Simulation summary

Within r2SCAN+rVV10, the band of the Si-N stretch of NH2 bonded to Si (mixed with the motion of the slab's own bonds; the higher in wavenumber of 2 such; 2 modes per cell) at the reacting site before the step N-H* + N-Hf(NH2)3* → (N)2Hf(NH2)2* + NH3 (earlier: HfCl4 binds at N-H and loses Cl as HCl, then NH3 replaces the grafted group's Cl with NH2, releasing HCl (three times)) on β-Si3N4(0001) with 6.0 NH2 and 6.0 NH per nm² (1.5 nm² cell) (remark: less sure, as it couples to atoms that were held) is found to have a band composition (share of the assigned motion) of 57 %.